hydroxylated α-cristobalite SiO2(101) (single silanols, 4.9 OH/nm²), C atom (in a molecule with no bond to the surface; bonded to H and 2 C; one of 2 alike) of intact adsorbed Ni(acac)2, at a coverage of 0.61/nm² by r²SCAN+rVV10 -> bond length C-H 1.08 Å, bond length C-C 1.39 Å, height above the adsorbate-free surface's top heavy atom 2.0 Å